First-principles data

When a pair made of a Ta-on-Hf substitution and a Sc-on-Hf substitution (TaHf–ScHf) in HfO$_{2}$ (Pca2$_{1}$) (charge +1, spin 1/2, about C1 symmetry, nucleus: Hf with 7 O at 2.01 to 2.24 Å, 2.24 Å from the atom with the most spin) is calculated with PBEsol on HSE06 geometries (remark: the electron may be partly the host's own), the net spin on the atom (in its Voronoi cell) is -0.009 electrons.